DFT results

elementary step *CH2CH → *CH2C + *H on the Ni/Si-terminated (010) facet of NiSi in the cell setting with b < a < c / harmonic transition-state theory on rev-vdW-DF2 (remark: this method missed its lab check on barriers; the barrier may be too low, as DFT didn't follow the whole path) / log₁₀ of the forward rate constant k_f (s⁻¹) at 200 °C: 3.9 / log₁₀ of the forward rate constant k_f (s⁻¹) at 300 °C: 5.5 / log₁₀ of the forward rate constant k_f (s⁻¹) at 400 °C: 6.7 / log10 of the backward rate constant in site⁻¹ s⁻¹ at 300 °C and unit coverages: 4.2
Pmmn Cu3Al(100) with one adsorbed N atom per cell, 92 Å² surface cell, with the a axis shorter than b / PBEsol + Boltzmann transport (remark: the same calculation in r2SCAN missed its lab check on pure metals) / diffusivity of surface scattering, 1 - p (0 if perfectly specular): 0.544 / surface-scattering contribution to the resistivity–thickness product per surface, thick-film limit, averaged over current directions: 8.78 μΩ cm nm / thickness-normalised excess resistivity Δρ·d for one surface of a thick film, current in the [001] direction: 8.09 μΩ cm nm / thickness-normalised excess resistivity Δρ·d for one surface of a thick film, current in the [010] direction: 9.47 μΩ cm nm / effective diffuse-scattering area per defect: 40.9 Å² / defect-induced increase in the resistivity-thickness product, scaled to a defect density of 1 nm⁻²: 6.59 μΩ cm nm
bond-switching model of amorphous SiO2 at normal density, reaction Si-O + H2O → Si-OH + H-O of one molecule with one Si-O bond, at one 1.6 Å bond picked as typical, with the attacked Si bonded to 4 O, and the leaving O to 2 Si at an angle of 156° to the bond / rev-vdW-DF2 on r2SCAN+rVV10 geometries (remark: the same calculation in r2SCAN+rVV10 missed its lab check on reaction energies; the glass is a bond-switching model) / product-state energy with the free molecule plus empty glass as the zero of energy (negative = more stable): 0.47 eV
dicobalt hexacarbonyl tert-butylacetylene adsorbed on Si(100)-(2×1), with one Cl on each dimer atom, coverage 0.42 per nm², intact / r2SCAN+rVV10 / E_def,surf: 0.01 eV / E_def(adsorbate): 0.02 eV / adsorbate-surface interaction energy relative to the deformed fragments: -0.67 eV / non-local dispersion part of the adsorption energy: -0.50 eV
gaseous YI3, name: yttrium triiodide / ωB97M-V//ωB97X-D3(BJ) / cation relaxation energy (E_relaxed − E_neutral geometry): -0.70 eV / ΔE for anion relaxation from the neutral equilibrium structure: -0.22 eV
a free-standing (111) film of 5 cation layers cut from monoclinic (P21/c) ZrO2, with 5 H2O taken up on each face per 49 Å² cell / r2SCAN+rVV10 (remark: not checked against measurements) / average M–OH bond length for surface OH coordinated to 2 cations: 2.15 angstrom / mean Bader charge of surface μ_2-OH: -0.69 e / mean Bader charge on H2O at the surface with no bonds to cations: -0.02 e / mean d(M–H2O) for surface H2O bonded to 1 cation: 2.36 angstrom / average Bader charge on surface H2O species coordinated to 1 metal atom: 0.00 e
OH/NH-covered β-Si3N4(0001), with 6.0 OH nm⁻² and 6.0 NH nm⁻², reaction O-[C4H12NSi]* + HfCl4 → O-HfCl3* + [C4H12NSi]Cl at a full inhibitor layer of bis(dimethylamino)dimethylsilane (bound by SiMe2(NMe2)2 + H* → SiC4H12N* + C2H7N; 2.0 per nm²), 1.50 nm² cell / ωB97M-V//r2SCAN+rVV10 (remark: not checked against measurements; the slab has a lower form) / E_TS − E(separated reactants): 1.31 eV / energy barrier with respect to the adsorbed state: 2.27 eV / reaction energy from the separated reactants to the adsorbed products: -0.13 eV / reaction energy to the fully separated products, referenced to the separated reactants: 0.38 eV
the aqueous cleavage of the Si-O bond of SiF3-OB(OH)2 (a cluster model of borosilicate glass) by H3PO4, 3 further explicit waters, etchant at 1 mol/L, associative path / PBE0-D3(BJ)/SMD//B3LYP-D4 (remark: this method missed its lab check; rough, as its top isn't a saddle) / Gibbs energy of activation at 25 °C taken as the largest increase from the reactants or any preceding minimum: 30.4 kJ/mol / per-bond log10 TST rate (rate in s⁻¹) for 1 M etchant at T = 25 °C: 7.5
Al (Fm-3m), Ru_Al at the (111) CTB / r2SCAN (VASP) / V_rel (far from the fault): -7.2 Å3
Si0.5Ge0.5(100)-(2×1):H surface (one H on each dimer atom) with 1.6 O per nm² then adsorbed, 1.23 nm² cell / RPBE//r2SCAN+rVV10 (remark: a rebuilt layer, which a real surface needn't reach; one random arrangement of the alloy; r2SCAN+rVV10 missed its lab check on level shifts) / ΔV_vac relative to the unmodified surface, referenced to the bulk-like potential in the slab interior: 0.05 eV
non-crystalline SiBCN with 8 atom % H (represented by Si28B24N54C8H10), reaction B-C + NH3 → B-NH2 + H-C of one molecule with one B-C bond, at one 1.57 Å bond picked as typical, with the attacked B bonded to 2 N and 1 C, and the leaving C to 2 B and 2 Si at angles of 108°, 113° and 114° to the bond, at the transition state / r2SCAN+rVV10 (remark: the glass is a bond-switching model) / imaginary frequency ν‡ with the rest of the glass network frozen: 948 cm-1 / d(B–C) between the attacked and leaving atoms: 2.74 angstrom / d(B–N) between the attacked atom and the N from the molecule: 1.45 angstrom / N(molecule)–H(transferred) distance: 1.21 angstrom / d(C_leaving–H_transferred): 1.62 angstrom
reaction in which HF cleaves the Ge–N bond of Ge(OH)3-NH2, a model fragment of an oxidised germanium nitride surface, in an aqueous medium, 3 further explicit waters, etchant at 1 mol/L, associative path / LC-ωPBE-D3(BJ)/SMD//B3LYP-D4 (remark: this method missed its lab check; the change with temperature is unreliable; a structure keeps a stray imaginary mode) / per-bond log10 TST rate (rate in s⁻¹) for 1 M etchant at T = 80 °C: 7.4
LaF3(0001), reaction La(HCOO)2* + F* + HCOOH(g) → La(HCOO)3* + HF(g) at a top La atom (originally bonded to 9 F), 1.33 nm² cell / ωB97M-V//r2SCAN+rVV10 (remark: not checked against measurements) / reaction energy of the ligand's uptake: -0.10 eV
sodium–arsenic neutral-atom pair in isolation, lowest electronic state found, spin-unrestricted / scalar-relativistic r2SCAN / excess of α over β electrons at an interatomic distance of 1.2 Å: 0.00 / excess of α over β electrons at an interatomic distance of 1.3 Å: 0.00 / excess of α over β electrons at an interatomic distance of 1.4 Å: 0.00 / excess of α over β electrons at an interatomic distance of 1.5 Å: 0.00 / excess of α over β electrons at an interatomic distance of 1.6 Å: 2 / excess of α over β electrons at an interatomic distance of 1.8 Å: 2
clean wurtzite ZnO(10-10) surface, reaction Zn* + 2 Htfac(g) → Zn vacancy holding 2 H + Zn(tfac)2(g) (tfac = trifluoroacetylacetonate) at a top Zn atom (originally bonded to 3 O), 1.34 nm² cell / ωB97M-V//r2SCAN+rVV10 (remark: r2SCAN+rVV10 missed its lab check on which materials etch) / overall reaction energy per atom removed: -1.11 eV
atomic iodine adsorbed as a layer on Si/Ti-terminated Ti5Si3(0001), 1.44 nm² cell / optB88-vdW//rev-vdW-DF2 (remark: not checked against measurements) / average formation energy per adsorbate at a coverage of 2.1 nm⁻², relative to gas-phase I2: -2.94 eV